Computed values

formula, space group, theory, remark, formation energy per atom [eV per atom]
CoPt₆Ni₅, "Immm, no. 71", PET-OMat-S (machine-learned potential), -, -0.1
HfV₄C₄P, "I4/mmm, no. 139", SCAN+rVV10, doubtful: it includes the strain energy of another functional's geometry, -0.3
Sr6ZnAl, Cmmm, r2SCAN, -, -0.1
Cd2SbPO6, Cmcm, HSE06, doubtful: it includes the strain energy of another functional's geometry, -1.7
CeSn, Pm-3m, HSE06, -, -1.0
RbCaCl₃, "P4/mbm, no. 127", vdW-DF-cx, doubtful: it includes the strain energy of another functional's geometry, -2.7
PtAu2AgIn2, R3m, r2SCAN+rVV10, doubtful: it includes the strain energy of another functional's geometry, -0.1
LaGaSbBi, "C222₁, no. 20", r2SCAN-L, doubtful: it includes the strain energy of another functional's geometry, -0.7
TaMnIr6, P4/mmm, MACE-MPA-0 (machine-learned potential), -, -0.4
MgSnBi₂, "P4/mmm, no. 123", HSE06, doubtful: it includes the strain energy of another functional's geometry, 0.0
Ca₃Nb₂O₈, "R3̄m, no. 166", optB88-vdW, doubtful: it includes the strain energy of another functional's geometry, -3.2
VNb₃C₂N₂, "P3m1, no. 156", GAM, -, 0.0
LaAu₂Li₂, "I4/mmm, no. 139", GAM, -, -0.4
HgCuO, "P2₁/m, no. 11", r2SCAN, -, -0.3
V₅AgC₂, "Immm, no. 71", HSE06, -, -0.3
CaBi₄O₆Br₂, "I4/mmm, no. 139", HSE06+D3(BJ), -, -1.5
Y3Ru2Al, P4/mmm, r2SCAN, -, -0.4
Zr₄AsSe₅, "C2/m, no. 12", PBEsol, -, -1.3
InSbTe2, R3m, LDA, -, -0.1
BeCd6Se5Te2, R3m, HSE06, -, -0.7
MgHg2Se3, Cc, revTPSS, doubtful: it includes the strain energy of another functional's geometry, -0.5
Ti₂Sn₃S₆Se₄, "P3m1, no. 156", r2SCAN+D3(BJ), -, -0.9
CdMnSi, "P4/nmm, no. 129", HSE06, -, 0.1
ScCu₄Cd, "F4̄3m, no. 216", LDA, -, -0.3
Mg2HfO4, C2/m, LDA, -, -3.5
Pb2GeCdTe4, Cmmm, r2SCAN, -, -0.3
ZrN₂O₆F₂, "P3̄m1, no. 164", RPA@r2SCAN, -, -0.8
CdHfO₃, "R3̄, no. 148", MACE-MPA-0 (machine-learned potential), -, -2.7
Zr5Rh4Co, P4/mmm, rMS-RPBEl, doubtful: it includes the strain energy of another functional's geometry, -0.7
Nb₂AuAl, "I4/mmm, no. 139", vdW-DF3-opt1, -, -0.3
Cd5Sn3, P4/mmm, HSE06, -, 0.1
Cu3GeS4, Pmn21, MACE-MPA-0 (machine-learned potential), -, -0.3